Computed values

crystal; symmetry; theory; remark; result
ZnSc₂O₄ spinel; -; rigid-ion Morse (force field); -; bulk modulus 168 GPa
LuZr₃; P4/mmm, #123; vdW-DF-cx; -; formation energy 0.1 eV per atom
SiNbC₂; I4₁/amd, #141; LDA; doubtful: it includes the strain energy of another functional's geometry; formation energy 0.2 eV per atom
Zr₃S₂Se₄; P3m1, #156; rVV10; -; bulk modulus 37 GPa
Si3Te4; R-3m; vdW-DF3-opt1; -; formation energy 0.1 eV per atom
TlCdInI6; P312; PBEsol; -; "hole mass (harmonic mean over directions) 0.672 m_e; shear modulus (Hill average) 5.70 GPa; Young's modulus (Hill average) 15.29 GPa; elastic constant C11 30.85 GPa; elastic constant C12 16.59 GPa; elastic constant C13 11.60 GPa"
Al4N2PAs; I-42m; LDA; doubtful: it includes the strain energy of another functional's geometry; formation energy -0.8 eV per atom
iron(II) telluride; P6₃/mmc, #194; LDA; -; net magnetic moment 1.0 μB per atom